DFT results

Calculations on tetragonal O4SnTi in #109 with r2SCAN+D3(BJ) yield an energy of mixing ΔE_mix (reference states: SnO2 and TiO2, both in space group P42/mnm) of 42.68 meV atom⁻¹.